At the r2SCAN level, O vacancy with 2 added F atoms near the amorphous HfO$_2$/amorphous In$_2$O$_3$ interface (z = 1.0 Å into amorphous HfO$_2$, with z = 0 at interface 1) (remark: one site in one model; a lower structure may be missing; not checked against measurements) shows a binding energy (positive if bound) relative to 2 separate atoms of interstitial F 5.1 Å into the amorphous HfO2 (Fermi level at the VBM of amorphous In2O3) of 3.54 eV, a binding energy (positive if bound) relative to 2 separate atoms of interstitial F 5.1 Å into the amorphous HfO2 (Fermi level at mid-gap of amorphous In2O3) of 3.54 eV and a binding energy (positive if bound) relative to 2 separate atoms of interstitial F 5.1 Å into the amorphous HfO2 (Fermi level at the CBM of amorphous In2O3) of 3.54 eV.